First-principles data

Formula; Symmetry; Case; Method; Remark; Result
ordered Ga0.25Al0.75P; P-43m, cubic; germanium substituting for phosphorus, an ordered alloy, in the growth that favours it most, with chemical potentials relative to the elements of 0 eV for Ge and -1.05 eV for P; r²SCAN with HSE06 band edges + a polaron self-interaction correction; not checked against measurements; formation energy with Fermi level at valence band top (charge 0) 1.51 eV
B4C; Cm, monoclinic; arsenic substituting for carbon, on the 2a site with 6 B neighbours at a mean 1.74 Å, in the growth that favours it most, with chemical potentials relative to the elements of -0.51 eV for As and 0 eV for C; r²SCAN with HSE06 band edges; "not converged with the cell's size; not checked against measurements"; formation energy with Fermi level at valence band top (charge -2) 11.91 eV
wurtzite CdSe; -; bismuth substituting for selenium, in the growth that favours it most, with chemical potentials relative to the elements of 0 eV for Bi and -1.45 eV for Se; r²SCAN+rVV10 with HSE06 band edges; not checked against measurements; "formation energy with Fermi level at valence band top (charge +3) 0.33 eV; formation energy with Fermi level at valence band top (charge +2) 0.71 eV; formation energy with Fermi level at valence band top (charge +1) 0.87 eV; formation energy with Fermi level at valence band top (charge 0) 1.45 eV; formation energy with Fermi level at valence band top (charge -1) 2.54 eV; formation energy with Fermi level in mid gap 1.45 eV"
B-Nb2O5; -; gold substituting for niobium, with the pure elements as reservoirs; DFT-HSE06; "a hybrid suits this metal reservoir poorly; not checked against measurements"; "formation energy with Fermi level at valence band top (charge -2) 16.20 eV; formation energy with Fermi level at valence band top (charge -3) 19.13 eV; formation energy with Fermi level at valence band top (charge -4) 22.30 eV"